First-principles data

1. hexagonal lanthanum oxide [#164], pair made of a substitutional Y impurity at the La site and an O monovacancy, charge +1, spin 1/2, on the O site with 6 La at a mean 2.73 Å, about Cs symmetry, nucleus: La with 7 O at 2.35 to 2.75 Å, 3.82 Å from the atom with the most spin: DD-PBE0 on HSE06 geometries (remark: the isotropic part lacks core polarization) A_iso(¹³⁹La) 10.8 MHz, ¹³⁹La dipolar hyperfine term A_dip (A∥ = A_iso + 2A_dip) 0.16 MHz